Calculated properties

Compound  Space group  System  Functional  Remark  Surface energy σ [J m⁻²]  experiment
Fe2Pd3Au  P4/mmm  (110) surface, 3.9 Å film  GGA-PBEsol  -  1.9  -
(11-20)-oriented Cd5S2Se3 surface  R3m  film thickness 8.5 Å  BLYP  doubtful: it includes the strain energy of another functional's geometry  0.2  -
Ni2Si  P4/nmm  (100) surface, 15.3 Å film  r2SCAN+rVV10  -  2.3  -
(001)-oriented dibarium silicide surface  Pnma  film thickness 14.9 Å  GGA-PBEsol  -  0.5  -
(11-20)-oriented NiAs-type aluminum monophosphide surface  P6_3/mmc  film thickness 8.9 Å  SevenNet-0 (machine-learned potential)  -  0.7  -
(001)-oriented rock-salt potassium bromide surface  -  film thickness 16.4 Å  r²SCAN  -  0.1  -
(010)-oriented AuCu4 surface  Immm  film thickness 5.3 Å  r²SCAN  -  1.5  Cu0.8Au0.2 (alloy): mean surface energy 1.16 J/m² (1123 K)
(001)-oriented AgCu surface  P2_1/m  film thickness 12.0 Å  EAM (force field)  -  1.1  -